Simulation summary

[DD-r2SCAN] 4H-CSi, nitrogen at an interstitial site (N(i)), net magnetization 0 μB (q = +1), 1 μB (q = 0): (+/0) charge transition level above the VBM = 0.99 eV, (+/0) charge transition level below the CBM = 2.51 eV